First-principles data

According to PBEsol, Ti2SiGeO8 (space group Immm) (+0.5% biaxial strain parallel to (001)) has a me* of 0.65 m₀.
At the PBE level, MgZnO2 (space group Pmn21) (+1% biaxial strain parallel to (001)) shows a me* of 0.26 m₀.
According to PBE, natrite (Na2CO3) (+1% biaxial strain parallel to (010)) has a me* of 0.61 m₀.
At the LDA level, BaSrZr2O6 (space group Pmm2) shows a me* of 0.55 m₀.
According to LAK, Hg2Zn2S3Se (space group P3m1) has a me* of 0.11 m₀.
According to PBEsol, Mg2GeO4 (space group Fd-3m) (+1% biaxial strain parallel to (110)) has a me* of 0.31 m₀.
At the PBEsol level, Zn4S3O (space group Cm) (-2.4% biaxial strain parallel to (010)) shows a me* of 0.17 m₀.
According to r2SCAN, HfSiO4 (space group Imm2) (constrained to the GeSiO4 lattice) has a me* of 0.66 m₀.
According to mBJ, MgLaScO4 (space group I4mm) has a me* of 1.12 m₀.
At the PBE level, Mg2ZnO3 (space group P-6m2) (-1% biaxial strain parallel to (0001)) shows a me* of 0.29 m₀.
At the PBEsol level, PbTiO4 (space group Cmmm) (+2.4% biaxial (001) strain at constant perpendicular cell length) shows a me* of 0.26 m₀.
According to rev-vdW-DF2, ZrPtS2Se2 (space group P2/m) has a me* of 0.44 m₀.
According to r2SCAN, CdPbTe2 (space group P3m1) has a me* of 0.32 m₀.
At the PBEsol level, CrO (space group P42/mmc) (-0.8% biaxial strain parallel to (001)) shows a me* of 0.57 m₀.
According to r2SCAN, YScInN3 (space group P3m1) has a me* of 0.50 m₀.
According to PBE, La2ScTaO7 (space group Cmmm) (on the lattice of La2LuTaO7) has a me* of 1.87 m₀.
At the PBEsol level, MgHfTiO5 (space group Amm2) (-3.6% uniaxial strain parallel to [001]) (remark: doubtful) shows a me* of 3.66 m₀.
At the PBE level, ScCu2InO4 (space group P-3m1) shows a me* of 0.48 m₀.
According to vdW-DF-cx, Mo2SSe2Te (space group P21/m) (+1.2% biaxial strain parallel to (001)) has a me* of 0.72 m₀.
At the rev-vdW-DF2 level, SiBr4 (space group P21/c) (+1.5% uniaxial strain along [001], other dimensions held) shows a me* of 0.62 m₀.
According to PBE, Pb2SnTiO6 (space group P4mm) has a me* of 0.55 m₀.
According to r2SCAN, Zn5Se3Te2 (space group Imm2) has a me* of 0.12 m₀.
According to GLLB-SC, Mg3ZnS3Se (space group Pmm2) (-3% biaxial strain in the (001) plane) has a me* of 0.27 m₀.
At the PBE level, monoclinic HfO2 shows a me* of 1.28 m₀.